Computed values

compound & case & functional & remark & isotropic C$\bar{1}$3 hyperfine coupling of the atom with the most spin at charge state -1 [MHz] \\
\hline
C interstitial near the SiO$_{2}$/4H-SiC(1$\bar{1}$00) interface & 1.0 Å into the amorphous SiO2 from interface 1, bonded to 1 C + 1 O at charge +2, bonded to 1 O at charge -2 & HSE & one site in one model; its rebonding leaves an atom further out short of a bond; this method missed its lab check & 349.3 \\
C interstitial near the Al$_{2}$O$_{3}$/4H-SiC(0001) interface & 4.0 Å into the amorphous Al2O3 from interface 2, the C face, (000-1), of 4H-SiC against Al2O3, bonded to 1 Al + 2 O at charge +2, bonded to 5 Al at charge -4 & HSE & one site in one model; its depth differs with its charge; this method missed its lab check & 54.7 \\